Compound, Space group, Case, Method, V/N [Å^3/atom]
tetragonal NbVZn6, P4/mmm, under biaxial strain of +3% in the (001) plane, PBE, 15.0
monoclinic ordered Mg0.25Zn0.75O, Cm, -, PBEsol, 11.9
cubic Al4CuMgO8, F-43m, -1% [001] uniaxial strain, MACE-MPA-0 (machine-learned potential), 9.7
cubic PtTi2, Fm-3m, -, MACE-MPA-0 (machine-learned potential), 19.0